Simulation summary

amorphous InGaZnO4 of low density (4.75 g/cm³), In atom (with a share of the trapped electrons; neighbours O at 2.20 and 2.35 Å; nearest metal Zn at 3.32 Å; 3.19 Å from the defect) at interstitial H (charge -1; as a hydroxyl; nearest metals Ga at 2.5 Å, Zn at 2.5 Å, Ga at 2.9 Å, Zn at 2.9 Å and Zn at 3.2 Å) by r2SCAN ΔSCF (remark: not checked against measurements; a learned potential made the glass; metals trap two of the electrons, and in HSE06 such forms are almost never as stable as charge +1; includes a lasting rearrangement of the glass; without the cell's charged background, about 0.2 eV higher per unit of positive charge) => core-level In 3d binding-energy shift (relative to its element's mean in the defect-free film) -0.31 eV